a Ga dangling bond (backed by three N) with added OH near the interface of Si3N4 on the polar faces of Al0.25Ga0.75N, 0.6 Å into the Al0.25Ga0.75N from interface 1, the metal face, (0001), of Al0.25Ga0.75N against Si3N4
functional: HSE06 hybrid DFT
remark: one site in one model; the defect moves or rebonds away from this site; the site was built around H, so may be tight; a lower structure may be missing; the passivant also bonds to other atoms; its depth differs with its charge; not checked against measurements
binding energy (positive if bound) relative to a free OH radical (Fermi level at the CBM of Al0.25Ga0.75N): 4.08 eV